Simulation summary

- wurtzite-type GaN with magnesium substituted on 12.5% and tungsten on 4.17% of the cation sites, fully relaxed Ga40Mg6W2N48 supercell, one special quasi-random structure: LDA (remark: the same calculation in r2SCAN+rVV10 missed its lab check) high-frequency relative permittivity ε∞ perpendicular to c 5.95, ε∞,∥ 6.28
- wurtzite-structure ZnO with 25% of its cation sites occupied by Ca, film orientation (0001), +3% biaxial strain, Zn36Ca12O48 simulation cell, one quasi-random structure: LDA (remark: the same calculation in r2SCAN+rVV10 missed its lab check) high-frequency relative permittivity ε∞ perpendicular to c 4.38, ε∞,∥ 4.38
- wurtzite-type GaN with beryllium substituted on 4.17% and germanium on 4.17% of the cation sites, fully relaxed Ga44Be2Ge2N48 supercell, one special quasi-random structure: HSE (remark: the same calculation in r2SCAN+rVV10 missed its lab check) high-frequency relative permittivity ε∞ perpendicular to c 5.07, ε∞,∥ 5.21
- wurtzite-structure Zn0.67Mg0.33O with 16.7% of its cation sites occupied by Ca, fully relaxed Zn24Mg16Ca8O48 supercell, one special quasi-random structure: LDA (remark: the same calculation in r2SCAN+rVV10 missed its lab check) high-frequency relative permittivity ε∞ perpendicular to c 3.79, ε∞,∥ 3.86
- wurtzite-structure ZnO with 8.33% of its cation sites occupied by Cd, film orientation (0001), +2% biaxial strain, Zn44Cd4O48 simulation cell, one quasi-random structure: r2SCAN+rVV10 (remark: this method missed its lab check) high-frequency relative permittivity ε∞ perpendicular to c 4.63, ε∞,∥ 4.58
- wurtzite-type GaN with magnesium substituted on 16.7% and hafnium on 16.7% of the cation sites, film orientation (0001), 0% biaxial strain, Ga32Mg8Hf8N48 simulation cell, one quasi-random structure: GGA-PBEsol (remark: the same calculation in r2SCAN+rVV10 missed its lab check) high-frequency relative permittivity ε∞ perpendicular to c 6.08, ε∞,∥ 6.32